Calculated properties

DFT-r2SCAN run on BaPd in Cmcm finished: a-axis resistivity at 300 K = 52 μΩ·cm, resistivity ρb at T = 300 K = 46 μΩ·cm, resistivity ρc at T = 300 K = 24 μΩ·cm
DFT-r2SCAN run on Hf3Se2 in I4/mmm, No. 139 finished: a-axis resistivity at 300 K = 20 μΩ·cm, resistivity ρc at T = 300 K = 280 μΩ·cm